gaseous Nb(NMe2)4⁻, singlet, anion of: tetrakis(dimethylamido)niobium by ωB97X-D3(BJ) (remark: a ground state's spin is unsure; the ion is at best metastable) => Nb partial atomic charge (Hirshfeld) 0.55 e, Hirshfeld partial charge on each N(CH3)2 ligand -0.39 e